DFT results

RaBe3O4 in #190 by r²SCAN => hole effective mass in the heaviest direction 2.55 m_0, vertical energy spacing from the valence band edge to the next band below 0.33 eV, minimum energy separation to the next conduction band for states near the CBM 0.38 eV, closest approach in energy of the top valence band to the next lower band around the VBM 0.12 eV
Tl2MoSe4 in #121 by r²SCAN => hole effective mass in the heaviest direction 1.41 m_0, vertical energy spacing from the valence band edge to the next band below 0.00 eV, minimum energy separation to the next conduction band for states near the CBM 0.11 eV, closest approach in energy of the top valence band to the next lower band around the VBM 0.00 eV, averaged effective mass of the heavier carrier type (electron or hole) 1.24 m_0
CsSbO2 in #15 by r2SCAN+rVV10 => hole effective mass in the heaviest direction 17.14 m_0, vertical energy spacing from the valence band edge to the next band below 1.19 eV, minimum energy separation to the next conduction band for states near the CBM 0.83 eV, closest approach in energy of the top valence band to the next lower band around the VBM 0.93 eV, energy separation between the CBM and the opposite-spin conduction band edge 0.00 eV, abs(E_v↑ − E_v↓) 0.00 eV
Na4CuAgAs2 in #51 by r2SCAN+rVV10 => hole effective mass in the heaviest direction 7.83 m_0, vertical energy spacing from the valence band edge to the next band below 0.24 eV, minimum energy separation to the next conduction band for states near the CBM 0.01 eV, closest approach in energy of the top valence band to the next lower band around the VBM 0.18 eV, averaged effective mass of the heavier carrier type (electron or hole) 0.37 m_0, e–h directional contrast 1.6
KHfTiN3 in #107 by r²SCAN => hole effective mass in the heaviest direction 1.00 m_0, m*_DOS,h 1.40 m_0, vertical energy spacing from the valence band edge to the next band below 0.00 eV, closest approach in energy of the top valence band to the next lower band around the VBM 0.00 eV
Zr2N2Se in #194 by r²SCAN => hole effective mass in the heaviest direction 0.61 m_0, vertical energy spacing from the valence band edge to the next band below 0.22 eV, minimum energy separation to the next conduction band for states near the CBM 0.39 eV, closest approach in energy of the top valence band to the next lower band around the VBM 0.14 eV
AgAuCl2 in Pccm by r²SCAN => hole effective mass in the heaviest direction 1.19 m_0, vertical energy spacing from the valence band edge to the next band below 1.18 eV, minimum energy separation to the next conduction band for states near the CBM 0.79 eV, closest approach in energy of the top valence band to the next lower band around the VBM 1.01 eV, ⟨m_h*⟩ parallel to the layers (r²SCAN) 0.40 m_0
NaAlSnS4 in I-4 by r2SCAN+rVV10 => hole effective mass in the heaviest direction 3.73 m_0, vertical energy spacing from the valence band edge to the next band below 0.21 eV, smallest direct gap between the first and second conduction bands near the band edge 1.40 eV, closest approach in energy of the top valence band to the next lower band around the VBM 0.00 eV
RbSbO2 in #15 by r²SCAN => hole effective mass in the heaviest direction 16.59 m_0, vertical energy spacing from the valence band edge to the next band below 1.21 eV, minimum energy separation to the next conduction band for states near the CBM 1.45 eV, closest approach in energy of the top valence band to the next lower band around the VBM 0.96 eV
strontium gallate (SrGa2O4) in #4 by r²SCAN => hole effective mass in the heaviest direction 8.63 m_0, vertical energy spacing from the valence band edge to the next band below 0.05 eV, minimum energy separation to the next conduction band for states near the CBM 2.07 eV, closest approach in energy of the top valence band to the next lower band around the VBM 0.00 eV, energy separation between the CBM and the opposite-spin conduction band edge 0.00 eV, abs(E_v↑ − E_v↓) 0.00 eV
K3Na3H2Te2 in R-3m by r²SCAN => hole effective mass in the heaviest direction 1.56 m_0, vertical energy spacing from the valence band edge to the next band below 0.17 eV, minimum energy separation to the next conduction band for states near the CBM 0.00 eV, closest approach in energy of the top valence band to the next lower band around the VBM 0.04 eV, valence-band complexity factor 3.0
InSnSeCl in #31 by r²SCAN => hole effective mass in the heaviest direction 2.06 m_0, m*_DOS,h 0.63 m_0, vertical energy spacing from the valence band edge to the next band below 0.40 eV, closest approach in energy of the top valence band to the next lower band around the VBM 0.07 eV
YSeBr in Pmmn by r2SCAN+rVV10 (remark: or more) => hole effective mass in the heaviest direction 50 m_0
ordered CaMn2As1.5P0.5 in #99 by r2SCAN+rVV10 => hole effective mass in the heaviest direction 2.09 m_0, vertical energy spacing from the valence band edge to the next band below 0.38 eV, minimum energy separation to the next conduction band for states near the CBM 0.04 eV, closest approach in energy of the top valence band to the next lower band around the VBM 0.21 eV, energy separation between the CBM and the opposite-spin conduction band edge 0.00 eV, abs(E_v↑ − E_v↓) 0.00 eV
RbAuO2 in #63 by r²SCAN => hole effective mass in the heaviest direction 21.97 m_0, m*_DOS,h 7.75 m_0, vertical energy spacing from the valence band edge to the next band below 0.18 eV, closest approach in energy of the top valence band to the next lower band around the VBM 0.01 eV, average effective mass m* of the heavier charge carrier relative to that of the lighter one 1.87, averaged effective mass of the heavier carrier type (electron or hole) 2.51 m_0
NaSrSb in Pnma by r2SCAN+rVV10 => hole effective mass in the heaviest direction 1.43 m_0, vertical energy spacing from the valence band edge to the next band below 0.01 eV, minimum energy separation to the next conduction band for states near the CBM 0.00 eV, closest approach in energy of the top valence band to the next lower band around the VBM 0.00 eV, averaged effective mass of the heavier carrier type (electron or hole) 0.67 m_0
tetragonal strontium zirconium trioxide by r²SCAN => hole effective mass in the heaviest direction 3.46 m_0, vertical energy spacing from the valence band edge to the next band below 0.28 eV, minimum energy separation to the next conduction band for states near the CBM 0.00 eV, closest approach in energy of the top valence band to the next lower band around the VBM 0.00 eV
Pb2CrS2Br2 in #139 by r2SCAN+rVV10 => hole effective mass in the heaviest direction 6.01 m_0, vertical energy spacing from the valence band edge to the next band below 0.82 eV, minimum energy separation to the next conduction band for states near the CBM 0.36 eV, closest approach in energy of the top valence band to the next lower band around the VBM 0.73 eV
antimony orthophosphate (SbPO4) in #11 by r²SCAN => hole effective mass in the heaviest direction 2.42 m_0, vertical energy spacing from the valence band edge to the next band below 0.04 eV, minimum energy separation to the next conduction band for states near the CBM 0.00 eV, closest approach in energy of the top valence band to the next lower band around the VBM 0.00 eV, energy separation between the CBM and the opposite-spin conduction band edge 0.00 eV, abs(E_v↑ − E_v↓) 0.00 eV
NiCr2S4 in #12 by r²SCAN => hole effective mass in the heaviest direction 3.34 m_0, vertical energy spacing from the valence band edge to the next band below 0.84 eV, minimum energy separation to the next conduction band for states near the CBM 0.82 eV, closest approach in energy of the top valence band to the next lower band around the VBM 0.15 eV
InGaS3 in P3m1 by r2SCAN+rVV10 => hole effective mass in the heaviest direction 13.67 m_0, vertical energy spacing from the valence band edge to the next band below 0.25 eV, minimum energy separation to the next conduction band for states near the CBM 2.05 eV, closest approach in energy of the top valence band to the next lower band around the VBM 0.00 eV, energy separation between the CBM and the opposite-spin conduction band edge 0.00 eV, abs(E_v↑ − E_v↓) 0.00 eV
low quartz (silicon(IV) oxide) by r²SCAN => hole effective mass in the heaviest direction 9.63 m_0, vertical energy spacing from the valence band edge to the next band below 0.44 eV, minimum energy separation to the next conduction band for states near the CBM 3.34 eV, closest approach in energy of the top valence band to the next lower band around the VBM 0.05 eV, energy separation between the CBM and the opposite-spin conduction band edge 0.00 eV, abs(E_v↑ − E_v↓) 0.00 eV
Hg2GeSe2S2 in #4 by r²SCAN => hole effective mass in the heaviest direction 1.61 m_0, m*_DOS,h 1.64 m_0, vertical energy spacing from the valence band edge to the next band below 0.04 eV, closest approach in energy of the top valence band to the next lower band around the VBM 0.00 eV
NaIn2Cl3 in #65 by r2SCAN+rVV10 => hole effective mass in the heaviest direction 0.34 m_0, vertical energy spacing from the valence band edge to the next band below 1.96 eV, minimum energy separation to the next conduction band for states near the CBM 1.33 eV, closest approach in energy of the top valence band to the next lower band around the VBM 1.86 eV
bismuth tellurium bromide (BiTeBr) in #156 by r2SCAN+rVV10 => hole effective mass in the heaviest direction 0.93 m_0, vertical energy spacing from the valence band edge to the next band below 0.67 eV, minimum energy separation to the next conduction band for states near the CBM 0.78 eV, closest approach in energy of the top valence band to the next lower band around the VBM 0.56 eV, hole effective mass averaged in the layer plane 0.93 m_0
TlBa2BiS4 in #65 by r2SCAN+rVV10 => hole effective mass in the heaviest direction 0.40 m_0, vertical energy spacing from the valence band edge to the next band below 0.86 eV, minimum energy separation to the next conduction band for states near the CBM 0.65 eV, closest approach in energy of the top valence band to the next lower band around the VBM 0.62 eV, averaged effective mass of the heavier carrier type (electron or hole) 0.29 m_0
lanthanum copper oxyselenide (LaCuOSe) in #129 by r²SCAN => hole effective mass in the heaviest direction 3.338 m_0, vertical energy spacing from the valence band edge to the next band below 0.00 eV, averaged effective mass of the heavier carrier type (electron or hole) 0.87 m_0 [experiment: LaCuOSe (P4/nmm): hole mass = 1.6 m_e (1.7e+21 carriers per cm³, 298 K, Mg-doped, degenerate p-type, epitaxial film, free-carrier absorption)]
GeSb2Te4 in R3m by r²SCAN => hole effective mass in the heaviest direction 0.89 m_0, m*_DOS,h 0.30 m_0, vertical energy spacing from the valence band edge to the next band below 1.30 eV, closest approach in energy of the top valence band to the next lower band around the VBM 0.60 eV, electron Fermi surface complexity factor 21.2
Hg3(BO3)2 in R-3c by r2SCAN+rVV10 => hole effective mass in the heaviest direction 6.28 m_0, vertical energy spacing from the valence band edge to the next band below 0.11 eV, minimum energy separation to the next conduction band for states near the CBM 1.60 eV, closest approach in energy of the top valence band to the next lower band around the VBM 0.00 eV, energy separation between the CBM and the opposite-spin conduction band edge 0.00 eV, abs(E_v↑ − E_v↓) 0.00 eV
Cs2Hg3Ge2S8 in P-1 by r2SCAN+rVV10 => hole effective mass in the heaviest direction 5.16 m_0, vertical energy spacing from the valence band edge to the next band below 0.26 eV, minimum energy separation to the next conduction band for states near the CBM 0.41 eV, closest approach in energy of the top valence band to the next lower band around the VBM 0.03 eV
ordered GaSe0.5S0.5 in #186 by r²SCAN => hole effective mass in the heaviest direction 1.93 m_0, vertical energy spacing from the valence band edge to the next band below 0.90 eV, minimum energy separation to the next conduction band for states near the CBM 0.25 eV, closest approach in energy of the top valence band to the next lower band around the VBM 0.78 eV, electron effective mass averaged in the layer plane from r2SCAN 0.40 m_0
CaMn2Sb2 in #164 by r²SCAN => hole effective mass in the heaviest direction 1.21 m_0, vertical energy spacing from the valence band edge to the next band below 0.00 eV, minimum energy separation to the next conduction band for states near the CBM 0.66 eV, closest approach in energy of the top valence band to the next lower band around the VBM 0.00 eV